[HSE06 on r2SCAN geometries] non-crystalline InGaZnO₄, In atom (bonded to 6 O at 2.03 to 2.26 Å), pristine, quenched model 5 (remark: such values missed their lab check, which had only other elements; a learned potential made the glass): ¹¹⁵In C_Q = -220 MHz
[PBEsol on r2SCAN+rVV10 geometries] a free-standing (110) film of 4 cation layers cut from rutile (P42/mnm) TiO2, 2×1 cell, with 5 H2O taken up on each face per 38 Å² cell (remark: not checked against measurements; some molecules are loosely bound and turn easily; sensitive to the arrangement of H): abs. face-to-face vacuum-level offset = 0.00 eV
[r2SCAN-D4//ωB97X-D3(BJ)] gas-phase ion-pair formation e⁻ + dmp → (CH3)2NCH2CH2CH⁺ (rearranged) + H⁻ + e⁻, parent molecule: 3-dimethylaminopropyl radical (remark: not checked against measurements): thermochemical onset at 0 K = 8.30 eV
[r2SCAN+rVV10//rev-vdW-DF2] reaction cod* → cyclo[CH2CH2CHCHCH2CHCHCH]* + H* on Cu(111), cod: 1,5-cyclooctadiene (remark: not checked against measurements): ΔE of reaction with adsorbates at infinite separation = 0.20 eV
[HSE06//r2SCAN+rVV10] rearranged form of bare β-Ga2O3(010), after replacing 10.2 O per nm² by S, surface unit cell of 1.37 nm² (remark: a rebuilt layer, which a real surface needn't reach): valence band maximum of the slab's upper half relative to vacuum = -7.17 eV, conduction band edge of the slab's upper half on the absolute (vacuum) scale = -3.59 eV
[DD-RSH-CAM] 2H-WS2 (P63/mmc), I on S's site (remark: this method missed its lab check): upper limit of the stable charge-state range = 1 e
[HISS] Cl dopant at the O site of amorphous In-Ga-O with cation ratio In:Ga = 1:2, O site, pre-defect bonds 1.94/1.97 Å to Ga and 2.19 Å to In, EF = EC, vs. ½Cl₂ and ½O₂ (remark: a learned potential made the glass; not checked against measurements; one site in one model): E^f (q = +1) = 1.74 eV
[harmonic transition-state theory on r2SCAN+rVV10//rev-vdW-DF2] the reaction CHCHCHC* → CCHCHC* + H* on Al/Ni-terminated NiAl(110) (remark: the same calculation in rev-vdW-DF2 missed its lab check on barriers): decadic logarithm of the forward rate coefficient in s⁻¹ at 200 °C = 6.5, decadic logarithm of the forward rate coefficient in s⁻¹ at 300 °C = 7.7, decadic logarithm of the forward rate coefficient in s⁻¹ at 400 °C = 8.6, log10 of the reverse rate constant in s⁻¹ at 300 °C, per site at unit coverages = 8.1
[r2SCAN+rVV10] AlN (wurtzite), Lu content 8.33% of cation sites, (0001) film, equibiaxial strain -2%, one SQS realization, cell contents Al₄₄Lu₄N₄₈: mean atomic charge of Al from Bader analysis = 2.50 e, mean atomic charge of Lu from Bader analysis = 1.92 e, mean atomic charge of N from Bader analysis = -2.45 e
[r2SCAN-D4//PBE0-D3(BJ)] gas-phase reaction Mo(OtBu)6 + NH3 → Mo(NH2)(OtBu)5 + tBuOH (remark: not checked against measurements): molar enthalpy of reaction, Δ_rH_m, at 298 K = 41.4 kJ mol⁻¹
[harmonic transition-state theory on rev-vdW-DF2] the reaction AlH2Cl* → AlHCl* + H* on Ru(0001) (remark: this method missed its lab check on barriers): log10 of the reverse rate constant in s⁻¹ at 300 °C, per site at unit coverages = 12.4, log10 of the reactive sticking probability at 300 °C = 0.0
[scalar-relativistic MP2] an isolated pair of neutral Ge and Ba atoms, lowest electronic state found, head-on collision, by centre-of-mass energy (remark: not checked against measurements): r_min(E = 1 eV) = 2.163 Å, r_min(E = 3 eV) = 2.004 Å, r_min(E = 10 eV) = 1.758 Å, r_min(E = 30 eV) = 1.492 Å, r_min(E = 100 eV) = 1.181 Å, r_min(E = 300 eV) = 0.913 Å
[ωB97M-V//ωB97X-D3(BJ)] gas-phase dissociative ionization e⁻ + GaMe2(OCH2CF3) → GaMe2⁺ + OCH2CF3 + 2 e⁻ (remark: not checked against measurements): thermochemical onset at 0 K = 10.17 eV
[r2SCAN + Boltzmann transport with a constant mean free path] Hf₅CuSb₃ (P6₃/mcm, No. 193), r2SCAN lattice parameters and atomic positions (remark: not checked against measurements): transverse orbital magnetoresistance Δρ/ρ at Bλ = 100 T nm (averaged over three axes) = 2.9 %, transverse orbital magnetoresistance Δρ/ρ at Bλ = 1000 T nm (averaged over three axes) = 56 %, orbital Δρ/ρ (B ∥ I, three-axis average, Bℓ = 100 T nm) = 1.5 %, orbital Δρ/ρ (B ∥ I, three-axis average, Bℓ = 1000 T nm) = 24 %
[hybrid DFT (HSE06)] zinc-blende Si₀.₅Ge₀.₅, Fe at an interstitial site (Feᵢ), an ordered alloy, charge 0, spin 1, about Td symmetry, nucleus: Si with 4 Ge at 2.40 Å, 9.9 Å from the atom with the most spin, mean of 12 alike (remark: the isotropic part lacks core polarization): smallest-magnitude principal value of the ²⁹Si hyperfine tensor = 0.88 MHz, middle principal silicon-29 HFC value by magnitude = 0.93 MHz, largest-magnitude principal component of A(²⁹Si) = 1.09 MHz
[ωB97X-D3(BJ)] reactant complex (RC) for the ligand-exchange reaction Al(CH₃)₂Cl + SiH₂Cl₂ → Al(CH₃)Cl₂ + SiH₂ClCH₃ in the gas phase, total electron spin 0: S − ΣS(free reactants) at 298 K, 1 bar = -158.0 J/(mol K), total Hirshfeld charge of the reactant 1 fragment = -0.17 e
[HSE06 ΔSCF on r2SCAN+rVV10 geometries] dehydrated a-SiO₂ surface carrying free OH groups (1.4 per nm²) alongside strained, exposed Si atoms, Cl atom (bonded to Si of the surface) of reacted HfCl4 (split into Cl3Hf (on O) and Cl (on Si)), areal coverage of 0.69 per square nanometer (remark: not checked against measurements; one small patch, and a learned potential made the glass; the surface is metastable, as it has a lower form; other products may be lower): Cl 2p3/2 core-electron binding energy shift (ΔCEBE) relative to Cl bound to Hf in an isolated HfCl₄ molecule = -0.13 eV
[HSE06 on r2SCAN geometries] amorphous indium gallium zinc oxide with an atomic ratio of In:Ga:Zn = 3:1:1, In atom (neighbours O at 2.04, 2.07, 2.12 and 2.14 Å; nearest metal In at 3.26 Å; 2.08 Å from the defect) with the most spin in its sphere at an O vacancy (charge +1; the missing O was bonded to 3 In; nearest metals In at 2.1 Å, In at 2.1 Å, In at 2.1 Å, Ga at 3.5 Å and In at 3.8 Å) (remark: a learned potential made the glass; this form is never the stable one in HSE06): s-channel spin population in the atom's projector augmented-wave sphere = 0.045 electrons, np↑ − np↓ within the atomic PAW sphere = 0.036 electrons, local d spin magnetization in the PAW sphere = 0.013 electrons
[transition-state theory on rev-vdW-DF2//r2SCAN+rVV10] bare W(110), reaction [C2H3O2]* + AlMe2(OiPr) → Me* + [C2H3O2]AlMe(OiPr)* (AlMe2(OiPr) = isopropoxodimethylaluminium) at a full inhibitor layer of acetic acid (bound by AcOH → C2H3O2* + ½ H2; 7.4 per nm²), less one molecule per cell,, 1.48 nm² cell, gas at 10 Pa (remark: not checked against measurements; with estimated vibrations): decadic logarithm of the rate coefficient in s⁻¹ for reaction out of the adsorbed state at 250 °C = -11.3
[ωB97M-V/SMD//B3LYP-D4] first intermediate in the aqueous cleavage of the Si-O bond of SiH3-OH by HF, 3 further explicit waters, etchant at 1 mol/L, associative path; at this point: adduct: Wiberg bond order (WBO) of the silicon–oxygen bond to the leaving group = 0.46, central Si atomic charge (IAO) = 1.07 e, charge of the departing O atom in the intrinsic atomic orbital basis = -0.85 e, WBI of the newly formed Si–F bond = 0.42
[TASK on r2SCAN geometries] 4H-SiC (P63mc) with Ga on 1.56% of the C sites (7.6×10²⁰ cm⁻³), periodic array of neutral dopants, site beside 4 Si (hexagonal), at the undoped r2SCAN lattice, site symmetry 3m, no spin-orbit coupling (remark: not checked against measurements; another form is close in energy, and other methods may prefer it): VBM energy of the doped crystal relative to the pristine VBM, after alignment at the host cores = -0.127 eV, unfolded spectral weight of the valence band maximum = 79 %, Ga contribution to the valence band maximum = 1.2 %, difference in valence band edge energy between spin channels (minority minus majority) = 0.018 eV, shift of the conduction band minimum on doping, referenced to the host atomic cores = 0.000 eV, conduction-band-edge spectral weight after doping = 97 %
[HSE06 on r2SCAN geometries] amorphous In-Ga-Zn oxide (In:Ga:Zn = 1:1:4), O atom (bonded to 2 In and 2 Zn at 1.96 to 2.19 Å), defect-free, quenched sample 3 (remark: such values missed their lab check; a learned potential made the glass): electric quadrupole coupling constant C_Q of the O-17 nucleus = -2.67 MHz
[harmonic transition-state theory on rev-vdW-DF2] splitting of CH₃NH* into CH₃* and NH* on the TaSi₂(101̄2) surface with silicon as the outermost layer (remark: this method missed its lab check on barriers; the surface itself rearranges): decadic logarithm of the forward rate coefficient in s⁻¹ at 200 °C = -7.7, decadic logarithm of the forward rate coefficient in s⁻¹ at 300 °C = -3.9, decadic logarithm of the forward rate coefficient in s⁻¹ at 400 °C = -1.1, log10 of the reverse rate constant in s⁻¹ at 300 °C, per site at unit coverages = -11.0
[DFT (r2SCAN)] polar o-HfO₂ with 6.25% of the cations replaced by Ce, (001) film, -1% biaxial strain, Hf₃₀Ce₂O₆₄ SQS cell, homogeneous polarization switching with polar and spacer layers interchanged (remark: the same calculation in r2SCAN+rVV10 missed its lab check; real films switch at far lower fields): intrinsic Ec from the steepest slope of the path (forward) = 17.3 MV/cm, intrinsic coercive field for backward switching, from the steepest slope of the energy path = 17.3 MV/cm
[B3LYP-D4/C-PCM] first intermediate in the aqueous cleavage of the Si-O bond of Si(NH2)3-OSiH3 (a cluster model of silicon oxynitride) by H3PO4, 3 further explicit waters, etchant at 1 mol/L, associative path; at this point: adduct: r(Si–O_leaving) = 1.643 Å
[ωB97X-D3(BJ)] gaseous WOCl3, name: trichlorooxotungsten: W–O distance = 1.672 Å, shortest W–Cl bond length (central atom to ligand) = 2.254 Å, longest W(center)–Cl(ligand) distance = 2.259 Å, smallest Cl–W–Cl valence angle = 97 deg, largest ∠Cl–W–Cl = 112 deg, smallest chlorine–tungsten–oxygen angle = 108 deg
[rev-vdW-DF2 with HSE06 band edges] CaF2 (Fm-3m), Al on Ca's site, with the pure elements as reservoirs (remark: not checked against measurements): formation energy for EF in the middle of the band gap = 2.24 eV, lowest-formation-energy charge state at midgap = 1 e
[ωB97M-V//ωB97X-D3(BJ)] gaseous Mn(CO)2, name: dicarbonylmanganese (remark: not checked against measurements; spin-contaminated): vertical electron affinity (VEA) = 0.53 eV
[r2SCAN on r2SCAN+rVV10 geometries] fluorinated monoclinic HfO2(-111), with 18.3 F per nm², O atom (bonded to Ru; one of 3 alike) of intact adsorbed RuO4, coverage 0.76 per nm² (remark: the surface is metastable, as it has a lower form; a bond of the surface opens): ground-state Bader charge of O = -0.49 e, range of initial-state O 1s core-level shifts among like atoms (max − min) = 0.07 eV
[B2GP-PLYP-D3(BJ)//ωB97X-D3(BJ)] ZnH⁻ + OH channel of dissociative attachment to ZnH(OH) in the gas phase (remark: not checked against measurements): thermochemical onset at 0 K = 3.63 eV
[r2SCAN + Landauer transport] symmetric [11̄0] tilt grain boundary on the (112) plane of C11b MoSi₂ containing W in place of Mo, boundary loaded with 2.44 solute atoms per nm² (remark: this method missed its lab check on pure metals' clean boundaries; the solute hardly binds there; the solute's site lies off the boundary plane; may not be converged; sensitive to the cell, as the crystal has few channels): impurity-induced excess boundary resistance (resistance × area) = 0.1 fΩ m², RA product = 14.9 fΩ m², mean electron reflection probability = 65.9 %, Landauer–Büttiker conductance per unit area = 0.04426 ×10¹⁵ S/m²
[r2SCAN ΔSCF on r2SCAN+rVV10 geometries] Si(100)-(2×1) with two F atoms per dimer, one at each end, C atom (bonded to 3 H and Si; one of 3 alike) of intact adsorbed SiMe3(NMe2), areal coverage of 0.85 per square nanometer (remark: not checked against measurements): EB(C 1s) − EB(C 1s of C bonded to 3 H and one Si in SiMe3(NMe2) gas) = 0.67 eV, C 1s core-level shift in the initial-state approximation, referenced to C bonded to 3 H and Si in gaseous Me3SiNMe2 = 1.93 eV, final-state (relaxation) part of the C 1s binding-energy shift vs C bound to 3 H and one Si in gaseous (dimethylamino)trimethylsilane = -1.26 eV